r2SCAN+rVV10 with dielectric-dependent hybrid r2SCAN band edges run on film of cubic ZnSe(100) on cubic AlAs(100), fit 2 finished: valence offset (film less substrate) = -0.23 eV [experiment: the interface of ZnSe with AlAs: valence band offset = 0.4 eV (AlAs's edge is the higher)]
r2SCAN+rVV10 with HSE06 band edges run on film of perovskite KMgH₃(110) on rhombohedral CuInO₂(112̄0) finished: valence offset (film less substrate) = -0.34 eV, conduction offset (film less substrate) = 1.59 eV
r2SCAN+rVV10 run on film of cubic GaAs(110) on cubic GaP(110) finished: valence offset (film less substrate) = 0.52 eV
r2SCAN+rVV10 with HSE06 band edges run on film of rhombohedral InSe(0001) on hexagonal Sc₂O₂S(0001) finished: valence offset (film less substrate) = 0.22 eV, conduction offset (film less substrate) = -1.89 eV
r2SCAN+rVV10 with HSE06 band edges run on film of tetragonal CuGaTe₂(103) on tetragonal CuInSe₂(103), fit 2 (remark: not checked against measurements) finished: valence offset (film less substrate) = 0.45 eV, conduction offset (film less substrate) = 0.91 eV
r2SCAN+rVV10 with HSE06 band edges run on film of hexagonal MoS₂(0001) on cubic PbS(111) finished: valence offset (film less substrate) = -1.16 eV
r2SCAN+rVV10 with HSE06 band edges run on Ibam Ba2ZnAs2(010) on R-3m AgInO2(01-12) finished: valence offset (film less substrate) = 1.37 eV, conduction offset (film less substrate) = 0.87 eV
r2SCAN+rVV10 with HSE06 band edges run on I-42d CdGeAs2(110) on R-3m RbSmSe2(10-11) (remark: 4f levels left out) finished: valence offset (film less substrate) = 0.94 eV, conduction offset (film less substrate) = -1.12 eV
r2SCAN+rVV10 with HSE06 band edges run on P4/nmm Ba2OTe(001) on R3m GeTe(11-20) finished: valence offset (film less substrate) = -0.75 eV, conduction offset (film less substrate) = 0.96 eV
r2SCAN+rVV10 with HSE06 band edges run on film of orthorhombic BaSiN₂(010) on cubic BaF₂(110) finished: valence offset (film less substrate) = 5.83 eV, conduction offset (film less substrate) = 1.13 eV
r2SCAN+rVV10 with HSE06 band edges run on film of orthorhombic Zn₂SnO₄(101) [spinel (111)] on rhombohedral MoS₂(0001) finished: valence offset (film less substrate) = -0.17 eV, conduction offset (film less substrate) = 1.23 eV
r2SCAN+rVV10 with HSE06 band edges run on P-3m1 BaMg2P2(0001) on Cm ScAl3N4(010) [wurtzite (11-20)] finished: valence offset (film less substrate) = 1.24 eV, conduction offset (film less substrate) = -2.05 eV
r2SCAN+rVV10 with HSE06 band edges run on Fm-3m CrN(100) on P-4m2 AlGaAs2(100) [zincblende (110)] finished: valence offset (film less substrate) = -0.71 eV, conduction offset (film less substrate) = -0.84 eV
r2SCAN+rVV10 with HSE06 band edges run on P21/m HfS3(001) on P212121 GeF2(101) finished: valence offset (film less substrate) = 0.43 eV, conduction offset (film less substrate) = -2.77 eV
r2SCAN+rVV10 with HSE06 band edges run on P-4m2 HgCdTe2(100) [zincblende (110)] on I222 Ag2BaSnS4(001) finished: valence offset (film less substrate) = -0.06 eV, conduction offset (film less substrate) = -0.95 eV
r2SCAN+rVV10 with HSE06 band edges run on film of cubic Y₃Al₅O₁₂(110) on orthorhombic ZnSb(010) finished: valence offset (film less substrate) = -3.48 eV
r2SCAN+rVV10 with HSE06 band edges run on F-43m SiC(110) on P-3m1 BaMg2Sb2(0001) finished: valence offset (film less substrate) = -1.04 eV, conduction offset (film less substrate) = 0.02 eV
r2SCAN+rVV10 with HSE06 band edges run on film of tetragonal MgSiAs₂(101) on orthorhombic Sb₂Se₃(100) finished: valence offset (film less substrate) = 0.49 eV, conduction offset (film less substrate) = 0.90 eV
r2SCAN+rVV10 run on film of tetragonal AlInP₂(112) [zincblende (110)] on cubic AlAs(110) (remark: not checked against measurements) finished: valence offset (film less substrate) = -0.06 eV, conduction offset (film less substrate) = 0.07 eV
r2SCAN+rVV10 with HSE06 band edges run on film of fluorite ThO₂(110) on tetragonal BaSrTi₂O₆(100) [perovskite (110)] finished: valence offset (film less substrate) = -0.04 eV, conduction offset (film less substrate) = 2.68 eV
r2SCAN+rVV10 with HSE06 band edges run on film of hexagonal Si₃N₄(101̄0) on tetragonal CuInS₂(110) finished: valence offset (film less substrate) = -1.18 eV, conduction offset (film less substrate) = 3.42 eV
r2SCAN+rVV10 with HSE06 band edges run on film of cubic AlAs(110) on rhombohedral RbLaO₂(101̄4) finished: valence offset (film less substrate) = 0.99 eV, conduction offset (film less substrate) = -1.78 eV
r2SCAN+rVV10 with HSE06 band edges run on film of tetragonal CaMoO₄(001) on monoclinic La₂Si₂O₇(011) finished: valence offset (film less substrate) = -0.95 eV, conduction offset (film less substrate) = -3.08 eV
r2SCAN+rVV10 with HSE06 band edges run on film of β-Ba₂TiO₄(010) on orthorhombic AlGaN₂(010) [wurtzite (10-10)] finished: valence offset (film less substrate) = 0.08 eV, conduction offset (film less substrate) = 1.46 eV